DFT results

3C-SiC (F-43m, cubic), Ag interstitial, optimal growth conditions for forming the defect by r2SCAN with HSE06 band edges (remark: further charges may be stable) -> formation energy with Fermi level in mid gap 9.55 eV
La3YO6 (R-3, rhombohedral), Y vacancy, 3a site (0, 0, 0), most favorable growth conditions for the defect by r2SCAN with HSE06 band edges (remark: further charges may be stable) -> formation energy with Fermi level in mid gap 1.74 eV
TmAgSe2 (P212121, orthorhombic), interstitial Tm, optimal growth conditions for forming the defect by r2SCAN with HSE06 band edges (remark: From another starting structure this defect rearranged the whole cell, so a lower form exists, its energies are upper limits, and its levels may be wrong) -> formation energy with Fermi level in mid gap 3.42 eV
ZnBe2Se3 (Cc, monoclinic), vanadium-on-Zn substitution, optimal growth conditions for forming the defect by r2SCAN with HSE06 band edges -> formation energy with Fermi level in mid gap 1.40 eV